DFT results

At the DFT (r2SCAN) level, Cd2AgGaTe4 (I-42m) shows an elastic constant C13 of 36.81 GPa, an elastic constant C33 of 54.81 GPa, an elastic constant C44 of 21.61 GPa, a Poisson's ratio from the Hill-averaged bulk and shear moduli of 0.338, a longitudinal wave velocity of the polycrystalline aggregate of 3.330 km s⁻¹ and a polycrystalline transverse sound velocity of 1.648 km s⁻¹.
According to DFT (PBEsol), Co2AgGa2 (P-3m1) has an elastic constant C13 of 74.10 GPa, an elastic constant C33 of 320.6 GPa, an elastic constant C44 of 26.05 GPa, a largest atomic spin magnetic moment of 0.140 μ_B, a Poisson's ratio from the Hill-averaged bulk and shear moduli of 0.389 and a longitudinal wave velocity of the polycrystalline aggregate of 4.724 km s⁻¹.